Simulation summary

magnesium tetrahydroaluminate in P-3m1 by r2SCAN+rVV10 => net spin moment 0.00 Bohr magnetons per atom
Fe2CoAl (112) surface in P4/nmm, slab: large by r2SCAN meta-GGA => ΔE_O* (r2SCAN) -1.041 eV
6H-SiC in P63mc, Mn on Si's site by the study of a defect (r2SCAN, along one configuration coordinate) => full width at half height of the defect luminescence band at room temperature 0.40 eV, defect Huang-Rhys factor S 3.7
Rb16K7CrRh8Cl48 in P1 by HSEsol => theoretical E_gap 2.08 eV
Pb8In15GaO40 in Cm by r2SCAN meta-GGA => atomic volume 14.8 Å³ per atom
Sc2NiSi in P2_1/m by r2SCAN+rVV10 => shear elastic modulus 57 GPa, Young modulus 144 GPa
Ga3Ru(NO2)4(NO3)16 (11-1) surface in C2 by r2SCAN+rVV10 (remark: may be polar) => surface formation energy 0.23 J/m2
fergusonite LuNbO4 in C2/c by DD-r2SCANH with spin-orbit coupling => theoretical E_gap 6.01 eV
A15 Ti3Ir by r2SCAN meta-GGA (remark: the magnetic order is undecided) => net spin moment 0.09 Bohr magnetons per atom
defect chalcopyrite cadmium gallium sulfide by a fit to the RPA's screening (on r2SCAN's bands) => screening parameter 1.25 Å⁻¹
Co4InGe6 (001) surface in I-42m by r2SCAN meta-GGA => non-dissociative NH3 adsorption energy with the r2SCAN functional -0.53 eV
Li6UPd12 in R-3 by r2SCAN meta-GGA => shear elastic modulus 31 GPa, Young modulus 85 GPa